Computed values

compound, symmetry, system, functional, remark, calculated gap between filled and empty levels [eV]
h-tungsten trioxide, P6/mmm, "tungsten-site copper, Cu doping level: 16.7%", hybrid DFT (HSE06), "doubtful: a missing or small moment may come from starting with too little spin, or none", 0.000
chalcopyrite MgSiAs2, I-42d, "Co substituting for Si, 1 in 10", N12, -, 0.000